Computed values

hexagonal ZrAuIn intermetallic in P-6m2, No. 187; HSE06; calculated energy gap: 0.00 eV
tetragonal silver zinc aluminum oxide (AgZn2AlO4) in I-42m, No. 121; PET-OMat-S (machine-learned potential); minimum optical phonon frequency ω_min at the Γ point (imaginary modes negative): 69.25 cm^-1
tetragonal Cr2Ga intermetallic in I4/mmm, No. 139; GAM; minimum optical phonon frequency ω_min at the Γ point (imaginary modes negative): 243.7 cm^-1
trigonal In2Ga2As3Sb in P3m1, No. 156, at 1.5 GPa; GFN1-xTB (tight binding); minimum optical phonon frequency ω_min at the Γ point (imaginary modes negative): -27.14 cm^-1